Calculations on electrons in delafossite AgInO2 in R-3m with HSE06+SOC yield a highest power factor over relaxation time (300 K) of 2.4 ×10¹⁰ W/(m K² s), a highest power factor over relaxation time (600 K) of 6.7 ×10¹⁰ W/(m K² s) and a highest power factor over relaxation time (900 K) of 12 ×10¹⁰ W/(m K² s).
Calculations on negative charge carriers (e⁻) in trigonal Mg₂Ga₂Se₂S₃ in P-3m1, #164 with HSE06+SOC yield a highest power factor over relaxation time (with a coefficient of at least 100 microvolt per K, 300 K) of 2.1 ×10¹⁰ W/(m K² s), a highest power factor over relaxation time (with a coefficient of at least 100 microvolt per K, 600 K) of 18 ×10¹⁰ W/(m K² s) and a highest power factor over relaxation time (with a coefficient of at least 100 microvolt per K, 900 K) of 42 ×10¹⁰ W/(m K² s).
With HSE06+SOC, we obtain for p-type transport in monoclinic K₂SiO₂(NH₂)₂ in P2₁/c, #14 (remark: The holes are so heavy that they may hop rather than move in bands, which the calculation assumes) a highest power factor over relaxation time (300 K) of 6.5 ×10¹⁰ W/(m K² s), a highest power factor over relaxation time (600 K) of 6.9 ×10¹⁰ W/(m K² s) and a highest power factor over relaxation time (900 K) of 6.4 ×10¹⁰ W/(m K² s).
Calculations on p-type transport in rhombohedral Sr₂NCl in R-3m, #166 with HSE06+SOC (remark: The holes are so heavy that they may hop rather than move in bands, which the calculation assumes) yield a highest power factor over relaxation time (300 K) of 15 ×10¹⁰ W/(m K² s), a highest power factor over relaxation time (600 K) of 22 ×10¹⁰ W/(m K² s) and a highest power factor over relaxation time (900 K) of 25 ×10¹⁰ W/(m K² s).